Simulation summary

DFT (r2SCAN) run on amorphous InGaZnO4, O atom (bonded to 1 In and 2 Ga; to 1 In, 2 Ga and 1 Zn without the defect; 2.49 Å from the defect) at an O vacancy (charge 0; the missing O was bonded to 2 In, 1 Ga and 1 Zn; nearest metals In at 2.0 Å, In at 2.1 Å, Ga at 2.4 Å, Zn at 2.4 Å and In at 3.2 Å) (remark: not checked against measurements; a learned potential made the glass; with the core hole its sign may differ) finished: initial-state O 1s binding-energy shift (relative to its element's mean in the defect-free film) = 0.14 eV, initial-state O 1s binding-energy shift (relative to the same atom without the defect) = 0.00 eV
rev-vdW-DF2 run on Ta(CH₃)₃Cl₂* + H* -> Ta(CH₃)₂Cl₂* + CH₄* step on the Al-terminated Al₃Ta(110) slab (remark: this method missed its lab check; an adsorbed state has a lower form, perhaps behind a barrier; a lower minimum lies just before the saddle) finished: activation barrier from the separately adsorbed reactants = 0.12 eV
DFT (r2SCAN) run on alpha-quartz silicon dioxide, Crᵢ diffusion, path: the lowest for long-range travel along one line, charge 0 (remark: a rival form or path lies close; the supercell may bias an open shell's anisotropy; not checked against measurements) finished: migration barrier at a hydrostatic volume change of -1.5% = 0.878 eV, migration barrier at a hydrostatic volume change of +1.5% = 0.959 eV, migration barrier at -2% biaxial strain in the (001) plane = 0.968 eV, migration barrier at +2% biaxial strain in the (001) plane = 0.882 eV, migration barrier at -1% strain under uniaxial stress along [100] in the most favourable orientation = 0.924 eV, migration barrier at +1% strain under uniaxial stress along [100] in the most favourable orientation = 0.920 eV
ωB97M-V/SMD//B3LYP-D4 run on aqueous-phase rupture of the Si–O linkage in Si(OSiH₃)₂F-OSiH₃, a cluster mimicking SiO₂, by OH⁻ in the presence of N(CH₃)₄⁺, 3 further explicit waters, etchant at 1 mol/L, its parts already together, associative path (remark: this method missed its lab check; the change with temperature is unreliable) finished: Gibbs energy barrier at 80 °C (largest rise from the reactants or any minimum reached first) = 53.4 kJ/mol, log10 of the Eyring rate per bond in s⁻¹ (80 °C, 1 mol/L of preassociated etchant) = 5.0
transition-state theory on PBEsol with r²SCAN+rVV10's prefactor run on a single Cu adatom on Cu(111) with Ag in a quarter of its top layer (remark: not checked against measurements; the added element's arrangement is assumed) finished: rate per path of hopping in the easiest direction (25 °C) = 73000 s⁻¹, rate per path of hopping in the easiest direction (100 °C) = 2.5e+06 s⁻¹, rate per path of hopping in the easiest direction (250 °C) = 1.5e+08 s⁻¹, rate per path of hopping in the easiest direction (400 °C) = 1.4e+09 s⁻¹
HSE06 on r²SCAN+rVV10 geometries run on a free-standing (001) film of 6 cation layers cut from polar orthorhombic (Pca21) HfO2, polar axis c, at -3% biaxial strain, with 1 × (OH⁻ added on the positive face and H⁺ added on the negative face) per 25 Å² cell (remark: not checked against measurements; sensitive to the arrangement of H; the k-mesh can miss a band edge) finished: electron affinity (from the bulk band edge, polarization's positive face) = 1.47 eV, electron affinity (from the bulk band edge, polarization's negative face) = 2.00 eV
scalar-relativistic CCSD(T) run on an isolated pair of neutral Rb and Te atoms, lowest electronic state found, relative to the separate atoms (remark: not checked against measurements) finished: interaction energy (2.6 Å apart) = -0.965 eV
DFT (r2SCAN) run on TiC (titanium monocarbide) (space group Fm3̄m, cubic), Pt_C center finished: Bader charge of Pt = -1.13 e, magnetic moment of Pt = 0.0 μB, relaxation volume = 16.7 Å³, shortest Pt-Ti distance = 2.40 Å, shortest Pt-C distance = 3.07 Å
r²SCAN-D4//ωB97X-D3(BJ) run on I atom loss from gaseous BI₂ to form BI (remark: not checked against measurements) finished: bond dissociation energy at 0 K = 2.54 eV
HSE06-D3(BJ)//r²SCAN+rVV10 run on bare MgO(100), etch step *Mg + *OH + HCl(g) → *Mg-Cl + H2O(g) (HCl turning OH into H2O; once the site has reacted with 1 HCl), 1.41 nm² cell finished: theoretical gap of the thin slab with its surface states (before the step) = 4.89 eV, highest occupied level of the slab (before the step, relative to vacuum) = -6.97 eV, lowest unoccupied level of the slab (before the step, relative to vacuum) = -2.09 eV, theoretical gap of the thin slab with its surface states (at the transition state) = 4.88 eV, theoretical gap of the thin slab with its surface states (after the step, with any gaseous product gone) = 4.06 eV, highest occupied level of the slab (after the step, with any gaseous product gone, relative to vacuum) = -6.57 eV
PBEsol on r²SCAN geometries run on CuAl₂ (copper dialuminide) (space group I4/mcm, tetragonal), vacancy-mediated migration of magnesium, on Al's site, paired with a vacancy of Al, rich limits set by the pure elements or spontaneous vacancies, ignoring other compounds (remark: the same calculation in r2SCAN missed its lab check; an upper bound; diffusion in real samples may be far faster) finished: activation energy of diffusion with equilibrium vacancies (Cu-rich) = 1.72 eV, activation energy of diffusion with equilibrium vacancies (Al-rich) = 1.98 eV
r²SCAN on r²SCAN+rVV10 geometries run on pristine RuAl (110) facet, surface Al atom (bonded to 6 Ru and 3 Al, and to Cl of the adsorbate; level with the adsorbate-free surface's top heavy atom; one of 2 alike) beside reacted GaCl3 (split into ClGa (on Ru) and 2 × Cl (on Al and Ru)), coverage 1.00 per nm² (remark: other products may be lower) finished: Bader charge of Al (ground state) = 1.89 e, Bader charge of Al (with the core hole, counting its charge) = 0.59 e, range of the initial-state Al 2p3/2 shifts over the like atoms (highest less lowest) = 0.19 eV
r²SCAN+rVV10 run on CoSi₂/Al₀.₇₅Y₀.₂₅N/CoSi₂ stack in short circuit ((0001)-oriented wurtzite film, Si-terminated (111) electrodes), 8 cation planes thick, ordered alloy with zigzag chains of the rarer cation, fluorite-type CoSi2 strained to fit the film, abrupt single-domain model, planes counted from the interface that the polarization points away from (remark: not checked against measurements; an electrode reconstructed) finished: out-of-plane polar cation-anion offset in cation plane 1 = 0.55 Å, out-of-plane polar cation-anion offset in cation plane 2 = 0.59 Å, out-of-plane polar cation-anion offset in cation plane 3 = 0.58 Å, out-of-plane polar cation-anion offset in cation plane 4 = 0.58 Å, out-of-plane polar cation-anion offset in cation plane 5 = 0.58 Å, out-of-plane polar cation-anion offset in cation plane 6 = 0.58 Å
r²SCAN+rVV10//rev-vdW-DF2 run on NH2 adsorbed on Ru(0001) precovered with 2.0 tmm per nm², 1.02 nm² cell, tmm: trimethylenemethane (remark: the same calculation in rev-vdW-DF2 missed its lab check on clean surfaces) finished: formation energy (against NH3(g) and H2(g)) = -0.69 eV, change in adsorption energy from the clean surface (positive if weaker) = 0.12 eV
PBEsol + dilute-defect thermodynamics with r²SCAN vibrations run on Pt₂Si (diplatinum silicide) (space group I4/mmm, tetragonal), Si_Pt center (remark: not checked against measurements) finished: log10 of the equilibrium concentration per lattice site at 400 °C (stoichiometric crystal) = -19.8, log10 of the equilibrium concentration per lattice site at 400 °C (0.2 at.% excess Pt) = -31.4, log10 of the equilibrium concentration per lattice site at 400 °C (0.2 at.% excess Si) = -2.7
RPBE//rev-vdW-DF2 run on Al₃Ni₂(112̄1) slab (space group P3̄m1, trigonal), outer planes as cut: Ni/Al/Ni/Al at depths of 0.0/0.3/0.5/0.9 Å, axes: 4.0 × 4.0 × 4.9 Å (remark: not checked against measurements) finished: surface energy (at mid-range chemical potentials) = 2.17 J/m2
rev-vdW-DF2 run on interstitial phosphorus impurity just beneath the (111) face of aluminum, 2.0 P atoms/nm², most stable site 2.15 to 4.3 Å deep (remark: a host atom moved far off its site; metastable, as a structure with a displaced host atom lies lower) finished: vibrational frequency of P in the fixed host (lowest of three modes) = 190 cm⁻¹, vibrational frequency of P in the fixed host (middle of three modes) = 199 cm⁻¹, vibrational frequency of P in the fixed host (highest of three modes) = 328 cm⁻¹
r²SCAN+rVV10 run on InP(110) + 5.4 H/nm² (adsorbed on the bare surface), 1.47 nm² cell finished: mean Bader charge before the modification (surface In bonded to 1 H of the added atoms) = 0.87 e, mean Bader charge after the modification (surface In bonded to 1 H of the added atoms) = 1.00 e, mean length of the intact back bonds to P before the modification (surface In bonded to 1 H of the added atoms) = 2.512 Å, mean length of the intact back bonds to P after the modification (surface In bonded to 1 H of the added atoms) = 2.565 Å
TASK on r²SCAN+rVV10 geometries run on As-doped 2H-WS₂ (P63/mmc) with 1.56% of S sites substituted (5.7×10²⁰ cm⁻³), bulk layered crystal, periodic array of neutral dopants, at the undoped r2SCAN+rVV10 lattice, no spin-orbit coupling (remark: not checked against measurements) finished: Fermi level below the valence band edge (undoped host with as many holes in jellium) = 0.371 eV
RPBE//rev-vdW-DF2 run on an adlayer of Cp on Mo(321), 1.11 nm² cell (remark: not checked against measurements) finished: mean formation energy per adsorbate (0.9 per nm², against CH4(g) and H2(g)) = 4.66 eV, mean formation energy per adsorbate (1.8 per nm², against CH4(g) and H2(g)) = 4.75 eV, mean formation energy per adsorbate (2.7 per nm², against CH4(g) and H2(g)) = 5.01 eV, mean formation energy per adsorbate (3.6 per nm², against CH4(g) and H2(g)) = 5.77 eV
DFT-PBEsol run on oxygen at the coincidence-lattice interface of molybdenum (110) with the tantalum-terminated (0001) face of WC-type TaN, one solute atom per 1.05 nm², matched at 15:14 surface cells, rotated by 0.4°, TaN strained by 1.4% and -0.7% (remark: not checked against measurements; an idealized interface, with no sites tried inside the TaN) finished: segregation energy from an interstitial site in bulk Mo (negative if bound) (most stable site) = -2.42 eV
ωB97M-V/SMD//B3LYP-D4 run on breaking of the Si-N bond by HF₂⁻(aq) in SiN_x modeled as the cluster Si(NH₂)(OH)₂-NH₂, 3 further explicit waters, etchant at 1 mol/L, associative path (remark: this method missed its lab check; ωB97M-V's Si-N barriers are far below those from measured etch rates) finished: gas-phase electronic part of the Gibbs energy barrier at 25 °C = -36.3 kJ/mol, continuum solvation part of the Gibbs energy barrier at 25 °C = -2.8 kJ/mol, zero-point part of the Gibbs energy barrier at 25 °C = 22.8 kJ/mol, thermal enthalpy part of the Gibbs energy barrier at 25 °C = -3.0 kJ/mol, entropic (-TΔS) part of the Gibbs energy barrier at 25 °C = 57.4 kJ/mol
DD-r²SCAN run on zincblende SiGe (space group F4̄3m, cubic), Co_Si center, an ordered alloy, net spin 1 μB at charge 0 and 2 μB at charge -1 (remark: may be a broken-symmetry spin state) finished: transition level above valence band (0/-1) = 0.35 eV, transition level below conduction band (0/-1) = 0.75 eV
r²SCAN+rVV10//rev-vdW-DF2 run on HCO on O-precovered Rh(111) (7.9 O/nm²), 1.01 nm² cell (remark: the same calculation in rev-vdW-DF2 missed its lab check on clean surfaces; the layer rearranges into a higher form than its reference, and a lower one may exist; an adsorbed state may be short-lived; the search may have missed a lower arrangement of the layer; the slab's lower magnetic state isn't used) finished: change in adsorption energy from the clean surface (positive if weaker) = 0.97 eV
HSE06 ΔSCF on r²SCAN geometries run on a-InGaZnO (In:Ga:Zn = 2:1:2), In atom (neighbours O at 2.07, 2.12, 2.23 and 2.31 Å; H at 1.83 Å; nearest metal Zn at 3.17 Å; 1.83 Å from the defect) at an O vacancy holding one H (charge +1; as H on metal; the missing O was bonded to 3 In; nearest metals In at 2.1 Å, In at 2.1 Å, In at 2.6 Å, In at 3.3 Å and Zn at 3.5 Å) (remark: not checked against measurements; a learned potential made the glass; without the cell's charged background, about 0.2 eV higher per unit of positive charge) finished: core-level In 3d binding-energy shift (relative to its element's mean in the defect-free film) = 0.19 eV
G0W0 from r²SCAN + r²SCAN relaxation energies run on Si2ON2 (space group Cmc21), B on N's site (remark: a charge may not be stable; the host's gap may be too narrow; not converged with the cell's size; not checked against measurements) finished: transition level above valence band (+2/+1) = 1.24 eV, transition level above valence band (+1/0) = 0.60 eV
DFT (r2SCAN) run on amorphous In-Zn oxide (In:Zn = 1:5), O atom (bonded to 4 Zn; 3.02 Å from the defect) at an O vacancy (charge 0; the missing O was bonded to 1 In and 3 Zn; nearest metals Zn at 1.7 Å, Zn at 1.8 Å, Zn at 2.1 Å, In at 2.2 Å and Zn at 2.9 Å) (remark: such values missed their lab check; a learned potential made the glass; it may ionize in a larger cell) finished: quadrupole coupling C_Q of ¹⁷O = -2.63 MHz, field-gradient asymmetry η = 0.65
HSE06 on r²SCAN geometries run on a-InGaZnO (In:Ga:Zn = 1:2:1), O atom (bonded to 1 In, 1 Ga and 1 Zn; 2.58 Å from the defect) at interstitial H (charge -1; as H on metal; nearest metals Ga at 1.5 Å, Ga at 2.7 Å, In at 2.8 Å, Ga at 3.0 Å and Ga at 3.0 Å) (remark: such values missed their lab check; a learned potential made the glass; usually not the lowest form at this charge; includes a lasting rearrangement of the glass) finished: quadrupole coupling C_Q of ¹⁷O = 5.88 MHz
rev-vdW-DF2 run on SiI₂OCH(CH₂N(CH₃)₂)(CH₃)* → SiIOCH(CH₂N(CH₃)₂)(CH₃)* + I* on the Ni/Si-terminated NiSi(111) surface (remark: not checked against measurements) finished: reaction energy (each species adsorbed separately) = -0.40 eV
optB86b-vdW run on 5-layer stack of MoS2 in AbA CaC AbA CaC AcA stacking, sites lettered from the bottom, anions in capitals (remark: not checked against measurements) finished: lattice constant (fixed at the lone layer's) = 3.161 Å, interlayer binding energy (per interface) = 25.25 meV/Å², electrostatic potential step (vacuum above minus below) = 59.3 mV, out-of-plane 2D polarization (positive upward) = 0.525 pC/m
ωB97M-V//ωB97X-D3(BJ) run on gaseous Sc(SH)3, name: tris(sulfanyl)scandium finished: S 3p share of the orbital emptied by vertical ionization = 89 %, Sc 3d share of the orbital emptied by vertical ionization = 8 %, root-mean-square radius of the orbital emptied by vertical ionization = 1.4 Å
r²SCAN+rVV10 run on pristine GaAs(001) c(4×4)β, neutral Bi atom on As's site, 1.28 nm² cell (remark: this method missed its lab check) finished: segregation energy from the eighth atomic layer to the top atomic layer (negative if favourable) = -1.5 eV, segregation energy from the eighth atomic layer to the second atomic layer (a fourfold site next to two anions) (negative if favourable) = -0.65 eV, segregation energy from the eighth atomic layer to the second atomic layer (a threefold site next to one anion) (negative if favourable) = -1.03 eV, segregation energy from the eighth atomic layer to the fourth atomic layer (negative if favourable) = -0.28 eV, segregation energy from the eighth atomic layer to the sixth atomic layer (negative if favourable) = 0.04 eV